DFT results

At the PET-MAD-S 1.6 (machine-learned potential) level, delta-AuSn (P63/mmc, hexagonal) (-3% biaxial strain in the (11-20) plane) shows a lowest optical phonon at the zone centre (negative if imaginary) of 43.51 cm⁻¹. At the SevenNet-0 (machine-learned potential) level, Hf2ZrSiO8 (Pmm2, orthorhombic) shows a volume of 10.8 Å³ per atom. When CuAl (body-centered orthorhombic) is measured, the density is 5.13 g/cm³. At the PBE level, CuAl (P4/mmm, tetragonal) shows a density of 5.589 g/cm³, a mean distance to the nearest neighbour of 2.600 Å, a lattice constant a of 2.906 Å, a lattice constant c of 3.184 Å and a mean distance from the Al site to its 12 nearest neighbours of 2.702 Å. According to PBEsol, K2SbNbO6 (P4/mmm, tetragonal) (-2.4% biaxial strain in the (001) plane) has a theoretical smallest direct gap of 1.747 eV. At the PBEsol level, Ba2ZrPbO6 (Fm-3m, cubic) (-0.75% biaxial strain in the (111) plane) (remark: doubtful) shows a hole mass (harmonic mean over directions) of 1.233 m_e. According to PET-OMat-S (machine-learned potential), GaAlNAs (Pmm2, orthorhombic) (-0.75% uniaxial strain along [100]) has a volume of 16.5 Å³ per atom. At the PBE level, ordered InP0.4As0.6 (Imm2, orthorhombic) (+2% biaxial strain in the (010) plane) shows a lattice constant a of 4.397 Å, a lattice constant b of 21.30 Å, a lattice constant c of 6.210 Å, a density of 4.917 g/cm³, a mean distance to the nearest neighbour of 2.634 Å and a shortest distance from In to its first shell of neighbours of 2.602 Å. At the PBE level, ordered Cd0.5Zn0.5S0.5Se0.5 (P3m1, trigonal) shows an energy of formation of -0.67 eV per atom. When SrZrO3 (perovskite, Pnma) is measured, a = 4.101 Å (on the paper's own axes). When unstrained SrZrO3 (Pnma) is measured, the density is 5.48 g/cm³. According to PBEsol, SrZrO3 (Pnma) (+1.5% uniaxial strain along [010]) has a lattice constant a of 5.797 Å, a lattice constant b of 8.285 Å, a lattice constant c of 5.734 Å, a density of 5.471 g/cm³, a mean distance to the nearest neighbour of 2.178 Å and a shortest distance from Zr to its first shell of neighbours of 2.088 Å. According to LAK, TaMo (R-3m) (+3% biaxial strain in the (0001) plane) has a density of states within about 0.2 eV of the Fermi level of 0.832 states/eV per atom. According to PBE, ordered Mo0.5W0.5Te2 (P-6m2, hexagonal) (at 3 GPa) has a theoretical band gap of 0.43 eV. According to PBEsol, Ce2NbVO8 (I-4, tetragonal) has a lattice constant a of 5.214 Å, a lattice constant c of 11.27 Å, a density of 5.987 g/cm³ and a mean distance to the nearest neighbour of 1.911 Å.